First-principles data

| compound | symmetry | case | functional | remark | vacuum work function [eV] | experiment |
|---|---|---|---|---|---|---|
| W3Mo2 | Fmmm | (010) surface, 4.4 Å film | RPBE | - | 4.13 | - |
| PbSi7 | R3m | (11-20) surface, 9.9 Å film | LDA | - | 4.68 | - |
| orthorhombic ordered W0.5Mo0.5O3 | #38 | two-dimensional structure, 2 ML | rev-vdW-DF2 | doubtful | 8.14 | - |
| niobium tungsten oxide NbWO4 | - | slab model of the (100) surface, t_film ≈ 10 Å, surface ∥ parent {110}_tet | PBEsol+D3(BJ)-ATM+SOC | - | 4.59 | - |
| Pd2SiGe | Pmc21 | (010) surface, 6.2 Å film | PBE | - | 4.25 | - |
| TaC | P63mc | (11-20) surface, 8.6 Å film | PBE | - | 4.32 | TaC (Fm-3m): work function = 3.7 eV (approximate, in vacuum) |
| ordered In0.75Ga0.25Se | - | Sn dopant on an In site (Sn_In) (site 3 of 3) in a sheet, dopant: Sn, 16.7% | r2SCAN | doubtful | 4.15 | - |
| (110) rock-salt LaSe surface | - | 17.0 Å thick film | r²SCAN+D3(BJ) | - | 2.31 | - |